First-principles data

## low-density amorphous InGaZnO<sub>4</sub> (4.75 g/cm³), 96 O atoms, defect-free, quenched sample 2
r²SCAN results
remark: such values missed their lab check; a learned potential made the glass
mean absolute ¹⁷O quadrupolar coupling constant C_Q over all sites: 4.35 MHz
average absolute nuclear quadrupole coupling constant (C_Q) of ¹⁷O for the 73 sites with 3-fold metal coordination: 4.89 MHz
average absolute nuclear quadrupole coupling constant (C_Q) of ¹⁷O for the 23 sites with 4-fold metal coordination: 2.65 MHz

## amorphous Ga-Zn-O with Ga:Zn = 1:5, 78 O atoms, defect-free, quenched sample 1
HSE06 on r²SCAN geometries results
remark: such values missed their lab check; a learned potential made the glass
mean absolute ¹⁷O quadrupolar coupling constant C_Q over all sites: 3.10 MHz
average absolute nuclear quadrupole coupling constant (C_Q) of ¹⁷O for the 24 sites with 3-fold metal coordination: 4.63 MHz
average absolute nuclear quadrupole coupling constant (C_Q) of ¹⁷O for the 53 sites with 4-fold metal coordination: 2.43 MHz

## non-crystalline Ga<sub>2</sub>O<sub>3</sub>, defect-free
r²SCAN results
remark: such values missed their lab check; a learned potential made the glass
¹⁷O NMR quadrupolar coupling C_Q (mean absolute value, averaged over 4 melt-quench models): 5.08 MHz
site-averaged absolute NQCC (C_Q) of O-17, minimum among 4 quenched structures: 4.98 MHz
mean ¹⁷O QCC magnitude (C_Q, highest of 4 quenched configurations): 5.18 MHz
scatter (1σ) of the mean size of the quadrupole coupling C_Q of ¹⁷O (over 4 quenched samples): 0.08 MHz
mean size of the quadrupole coupling C_Q of ⁷¹Ga (mean over 4 quenched samples): 16.4 MHz
mean size of the quadrupole coupling C_Q of ⁷¹Ga (lowest of 4 quenched samples): 16.0 MHz

## amorphous phase of In-Ga-Zn-O with 1:1:2 cation stoichiometry, 90 O atoms, defect-free, quenched sample 3
HSE06 on r²SCAN geometries results
remark: such values missed their lab check; a learned potential made the glass
mean absolute ¹⁷O quadrupolar coupling constant C_Q over all sites: 3.43 MHz
average absolute nuclear quadrupole coupling constant (C_Q) of ¹⁷O for the 35 sites with 3-fold metal coordination: 4.65 MHz
average absolute nuclear quadrupole coupling constant (C_Q) of ¹⁷O for the 55 sites with 4-fold metal coordination: 2.65 MHz

## amorphous In-Zn-O with In:Zn = 1:2, 84 O atoms, defect-free, quenched sample 1
r²SCAN with semicore states results
remark: such values missed their lab check; a learned potential made the glass
mean absolute ¹⁷O quadrupolar coupling constant C_Q over all sites: 2.49 MHz
average absolute nuclear quadrupole coupling constant (C_Q) of ¹⁷O for the 9 sites with 3-fold metal coordination: 3.95 MHz
average absolute nuclear quadrupole coupling constant (C_Q) of ¹⁷O for the 72 sites with 4-fold metal coordination: 2.31 MHz
average absolute nuclear quadrupole coupling constant (C_Q) of ¹⁷O for the 3 sites with 5-fold metal coordination: 2.51 MHz